Within RPBE//rev-vdW-DF2, the reaction cyclo[C(C)CCHCHCH]* → cyclo[CCCHCHCH]* + C* on Al/Ni-terminated NiAl(110) (remark: not checked against measurements) is found to have a reaction energy (each species adsorbed separately) of 0.09 eV. The etch step CCl4(g) → CCl3 (near the surface, with no covalent bond to it) + Cl (on 2 Hf), where the CCl3 is held as a cation (CCl4 breaking its C-Cl bond) on bare monoclinic HfO2(001) (1.06 nm² cell) was studied in rev-vdW-DF2//r2SCAN+rVV10 (remark: not checked against measurements; the product is barely a minimum; the surface is metastable, as it has a lower form), where its reaction energy (from the separated reactants to the product) equals 0.02 eV. Within RPBE//rev-vdW-DF2, the reaction NO* → N* + O* on N-terminated ε-TaN(10-11) (remark: not checked against measurements) is found to have a reaction energy (each species adsorbed separately) of -2.83 eV. Within rev-vdW-DF2, the decomposition of adsorbed SiHN(C(CH$_{3}$)(NCH$_{3}$))(CH$_{3}$) to adsorbed SiN(C(CH$_{3}$)(NCH$_{3}$))(CH$_{3}$) and adsorbed H over the Co/Si-terminated (100) surface of CoSi (remark: not checked against measurements) is found to have a reaction energy (each species adsorbed separately) of 0.22 eV.